HSE06 predicts that Zr3Hf4GeO16 (P-42m) has an E_form of -3.36 eV atom⁻¹.

r2SCAN gives La4CoFeTi2Ge2N6 (P-4m2) an E_form of -1.36 eV atom⁻¹.

r2SCAN predicts that scandium tungsten oxide (Sc2WO5) (P21/c) has an E_form of -3.14 eV atom⁻¹.

r²SCAN+rVV10 gives GaSiSb (Pmn21) an E_form of -0.07 eV atom⁻¹.

r²SCAN+rVV10 gives SnSb2Se3S (Immm) an E_form of -0.21 eV atom⁻¹.

HSE06+D3 predicts that Sb2S3 (Pnma) has an E_form of -0.30 eV atom⁻¹. As measured, Sb2S3 (Pnma) has a formation enthalpy of -36 kcal/mol, or -0.312 eV/atom (298 K).

r²SCAN+U predicts that barium cobalt oxide (BaCoO2) (P3121) has an E_form of -2.09 eV atom⁻¹.

r2SCAN predicts that SrZn2MoN4 (P6522) has an E_form of -0.55 eV atom⁻¹.